First-principles data

Sc8O3N5 [R-3m] / r2SCAN / K0 205 GPa